DFT results

DFT-r2SCAN predicts that Al₂BiLaO₆ in #132 (-2% biaxial strain in the (001) plane) has a unit cell dimension a of 5.216 Å, a lattice parameter c of 7.757 Å, a density of 7.835 g/cm3, an avg. NN distance r_NN of 2.005 Å, a minimum first-shell coordination distance d_min of Bi of 2.484 Å and a longest Bi bond length in the first coordination shell of 2.884 Å. DFT-PBEsol predicts that B2 MgY in Pm-3m (started as CsCl type) has a unit cell dimension a of 3.758 Å, a density of 3.542 g/cm3, an avg. NN distance r_NN of 3.255 Å and a shortest Mg–X distance (X any atom) of 3.255 Å. In experiments on it, a = 3.79 Å (CsCl type, 298 K).